We ran vdW-DF-C09 on the (001) surface of RhAg8 (I4/mmm) (6.1 Å film) (remark: doubtful) and found that its electronic density of states near the Fermi level (within about 0.2 eV) is 0.383 states/eV per atom.
When the (112̄0) AlB2-type TaB₂ surface (P6/mmm) (4.6 Å thick layer) is calculated with DFT (LDA), the electronic density of states near the Fermi level (within about 0.2 eV) is 0.376 states/eV per atom.
When the (101) Pd₂AgCu₃ surface (P4/mmm) (11.4 Å thick layer) is calculated with r²SCAN+rVV10+SOC, the electronic density of states near the Fermi level (within about 0.2 eV) is 0.275 states/eV per atom.
When the (010) Mg₅La₆Ag surface (Cmmm) (16.5 Å thick layer) is calculated with DFT (r2SCAN), the electronic density of states near the Fermi level (within about 0.2 eV) is 1.195 states/eV per atom.
When the (112̄0) CoPd surface (P6̄m2) (6.6 Å thick layer) is calculated with HSE12s (remark: doubtful: the cells may be in different spin or electronic states, so their differences needn't come from the stated change), the electronic density of states near the Fermi level (within about 0.2 eV) is 0.212 states/eV per atom and the DOS spin polarization near EF is 30.47 %.
When Sc₄Co₂Au (R3̄m) is calculated with WC, the electronic density of states near the Fermi level (within about 0.2 eV) is 0.567 states/eV per atom.
We ran BEEF-vdW on an atomically thin sheet of TaCoTe₂ (P2₁/c) (2-layer slab) and found that its electronic density of states near the Fermi level (within about 0.2 eV) is 0.563 states/eV per atom.
When MgSc₂Ge₂ (P4/mbm) is calculated with DFT (r2SCAN), the electronic density of states near the Fermi level (within about 0.2 eV) is 0.279 states/eV per atom.
We ran MS-B86bl on the (010) Ag₃SF₂ surface (Immm) (7.3 Å thick layer) and found that its electronic density of states near the Fermi level (within about 0.2 eV) is 0.264 states/eV per atom.
When Ti₅Ni₃ (P4/mmm) is calculated with HISS, the electronic density of states near the Fermi level (within about 0.2 eV) is 0.603 states/eV per atom.
When the (100) V-phase Sc₂AlSi₂ surface (19.6 Å thick layer) is calculated with DFT (LDA), the electronic density of states near the Fermi level (within about 0.2 eV) is 0.467 states/eV per atom.
When the (0001) surface of Sc4Ir2Rh (R-3m) (7.3 Å film) is calculated with hybrid DFT (HSE06), the electronic density of states near the Fermi level (within about 0.2 eV) is 0.528 states/eV per atom.
When the (110) Sc₃BC₃ surface (P4/mmm) (7.0 Å thick layer) is calculated with DFT-PBEsol, the electronic density of states near the Fermi level (within about 0.2 eV) is 0.223 states/eV per atom.
When Y₃GaSe₂ (Immm) is calculated with hybrid DFT (HSE06), the electronic density of states near the Fermi level (within about 0.2 eV) is 0.172 states/eV per atom.
We ran HISS on Nb₈Co (I4/mmm) and found that its electronic density of states near the Fermi level (within about 0.2 eV) is 0.668 states/eV per atom.
We ran HSEsol on the (110) CsCl-type ScAu surface (19.0 Å thick layer) and found that its electronic density of states near the Fermi level (within about 0.2 eV) is 0.581 states/eV per atom.